crystal, space group, theory, remark, electron band mass [m₀]
CsKSeS, P3m1, HLE17, -, 0.59
potassium silver gold chloride K₃Ag₂AuCl₆, C2/m, r²SCAN, -, 0.66
Mg₂AsN₃, Cmc2₁, rMGGAC, -, 0.29
indium zinc rhodium oxide InZnRhO₄, Imma, r²SCAN, -, 0.51
SnGe₅N₈, Pm, HSE, -, 0.25
Al₂PAs, R3m, GGA-PBEsol, -, 0.31
Ba₃BrCl₅, Amm2, GGA-PBEsol, -, 0.61
silver magnesium gallium oxide AgMg₂GaO₄, I4̄2m, vdW-DF-cx, -, 0.27
Be₅Se₂Te₃, I4̄m2, GGA-PBEsol, -, 0.40
SrGeF₆, Fm3̄m, r²SCAN, -, 0.65
HgTa2O6, Imm2, GGA-PBEsol, -, 0.55
calcium tantalum oxide CaTa₂O₆, C2/m, GGA-PBEsol, -, 1.18
PbMgCd2Zn2Se6, Cm, WC, doubtful: this method may have relaxed the cell to another structure than the given one, 0.77
potassium tin bromide KSnBr₃, R3c, vdW-DF-cx, -, 0.79
KLi2P, R3m, r²SCAN, -, 0.27
RbPCl₃F, P1, GGA-PBEsol, doubtful, 2.61
RbCa₄P₂As, P4/mmm, GGA-PBEsol, -, 0.40
francium aluminum sulfide FrAlS₂, C2/c, MS1, -, 0.32
indium selenide InSe₃, P1, DFT-LDA, -, 0.24
BaAg₂SiS₃Se, Cm, GGA-PBEsol, -, 0.20
BaCaPF, P4/nmm, r²SCAN+SOC, -, 1.08
RbCsAg₃AuAs₂, Cm, HSE, -, 0.30
CuAl₃Sb₂Te₂, P4̄m2, HISS, doubtful, 0.36
Ag₄TeSe, P4mm, SCAN+rVV10, -, 0.19
manganese tin fluoride MnSnF₆, Fm3̄m, GGA-PBEsol, not the ground state, 0.54
Ga₄BP₅, I4̄, HISS, -, 0.31
CdTiN2, R-3m, r²SCAN, -, 1.15
HfTi₃Ge₂C₆, P3m1, GGA-PBEsol, doubtful, 0.60
mercury zinc telluride HgZn₄Te₅, P3m1, SOGGA, -, 0.06
lithium indium aluminum selenide Li₂InAlSe₄, I4̄, r²SCAN, -, 0.30
NaC₂O₂, C2/m, OFR2, -, 2.56
BaSrCaB2O6, Cm, DFT-LDA, -, 0.58